With r2SCAN+rVV10, we obtain for wurtzite AlN with 41.7% Sc on the cation sublattice (σ = 0, single SQS configuration, Al28Sc20N48) a static k value perpendicular to the c-axis at fixed strain of 9.77 and an ε_33^S (static) of 14.07.

Calculations on the reaction Hhfac → C5HF6O2* + H* (by C-H scission; Hhfac = hexafluoroacetylacetone (enol)) on clean W(110) surface (1.13 nm² of surface per supercell) with r2SCAN+rVV10 (remark: not checked against measurements) yield a final-state energy with products adsorbed, relative to reactants at infinite separation of -4.18 eV.

With DFT-LDA, we obtain for rutile-structured TiO2 with Ti-site co-substitution of 1 Mg and 2 Sb per 8-f.u. supercell (lowest-energy config. found, stress = 0, s.g. Imm2, ideal-rutile axes a ≤ b) (remark: not checked against measurements; the cell is polar, so this may be a frozen ferroelectric's response; undoped rutile TiO2 comes out much too soft; includes local shifts around the defects) an ionic polarization calculated from formal charges of 5.0 μC cm⁻².

With r2SCAN+rVV10, we obtain for Si,C-codoped wurtzite Al0.75Sc0.25N with 2.08% of the cation sites occupied by Si and 2.08% of the anion sites by C (fully relaxed, single Al35Sc12SiCN47 SQS, single domain) (remark: not checked against measurements) a piezoelectric constant e33 of 2.32 C m⁻², a piezoelectric constant e31 of -0.74 C m⁻², a piezoelectric constant e15 of -0.26 C m⁻² and a piezoelectric stress constant e31,f of a clamped thin film of -1.96 C m⁻².

Calculations on CH4 adsorbed on α-quartz SiO2(0001) with 9.7 geminal silanols per nm² (coverage 0.70 per nm², intact) with ωB97M-V//r2SCAN+rVV10 (remark: the same calculation in r2SCAN+rVV10 missed its lab check) yield a binding energy to the surface (negative if bound) of -0.15 eV.

Calculations on oxidative attack of aqueous HO2⁻ on the Ge–H bond of GeH3-H (3 additional explicit water molecules, 1 M etchant, single-step oxidation) with DLPNO-CCSD(T)/CBS//B3LYP-D4 plus ωB97M-V/SMD solvation (remark: this method missed its lab check) yield a relative Gibbs energy of the pre-reactive complex (25 °C, separated reactants as zero) of 16.3 kJ/mol, a Gibbs energy of the transition state relative to the separated reactants (Ge-O forms, H-O forms, Ge-H breaks, O-O breaks and H transfer, 25 °C) of 117.4 kJ/mol and a Gibbs free energy of the product complex relative to the separated reactants at 25 °C of -350.4 kJ/mol.

With DFT (PBEsol), we obtain for Si migration by the vacancy mechanism in rutile SnO2 in P42/mnm (path: the lowest for long-range travel along one line, on Sn's site, paired with a vacancy of Sn, charge -4) (remark: not checked against measurements) a migration barrier of 2.26 eV.

Calculations on Hf vacancy in Hf2Si in I4/mcm with r2SCAN + dilute-defect thermodynamics with r2SCAN vibrations (remark: this method missed its lab check on diffusion in compounds) yield a base-10 logarithm of the equilibrium number of defects per lattice site at 400 °C in the stoichiometric compound of -28.8, a log10 of the equilibrium defect concentration per lattice site at 400 °C with 0.2 at.% excess Hf of -36.9 and a log10 of the equilibrium defect concentration per lattice site at 400 °C with 0.2 at.% excess Si of -23.3.